DFT results

Compound & Symmetry & Case & Functional & DOS within ~0.2 eV of E$_{F}$ [states/eV per atom] \\
\hline
Pt3B & P6322 & - & DFT (r2SCAN) & 0.340 \\
SrCu$_{2}$Ga$_{3}$ & P6/mmm & in the SrPd$_{2}$Ga$_{3}$ lattice & HSEsol & 0.287 \\
TiHf$_{3}$Mo$_{2}$C$_{3}$ & P3m1 & in the TiNb$_{3}$Mo$_{2}$C$_{3}$ lattice & optPBE-vdW & 0.969 \\
Sc3AlN & Pm-3m & - & LAK & 0.455 \\